According to r2SCAN, Hf1 N1 [Fm-3m] (fully relaxed (111)[11-2] shear deformation) (remark: past the first instability in r2SCAN) has a lowest phonon frequency at 28% shear strain (small-supercell wavevectors, translational modes excluded, negative if imaginary) of -1.80 THz, a lowest phonon frequency at 31.5% shear strain (small-supercell wavevectors, translational modes excluded, negative if imaginary) of -4.01 THz and a lowest phonon frequency at 35% shear strain (small-supercell wavevectors, translational modes excluded, negative if imaginary) of -6.94 THz.

According to r2SCAN, As1 B1 [F-43m] (under equibiaxial tensile strain in the (111) plane, relaxed along the normal) has a lowest normal-mode frequency of a small supercell at biaxial strain ε = 16% (centre-of-mass translations omitted, negative for an unstable mode) of 4.02 THz.

At the r2SCAN level, Hf [P63/mmc] (fully relaxed (0001)[2-1-10] shear deformation) shows a lowest phonon frequency at 17.5% shear strain (small-supercell wavevectors, translational modes excluded, negative if imaginary) of 0.91 THz.

At the r2SCAN level, Co1 O2 Pt1 [R-3m] (delafossite structure, in shear on (0001) along [01-10], other stresses relaxed) shows a lowest phonon frequency at 35% shear strain (small-supercell wavevectors, translational modes excluded, negative if imaginary) of 1.72 THz.

According to r2SCAN, InP [P63mc] (wurtzite structure, in tension along [2-1-10], other stresses relaxed) has a lowest phonon frequency at 22.5% tensile strain (small-supercell wavevectors, translational modes excluded, negative if imaginary) of 1.04 THz.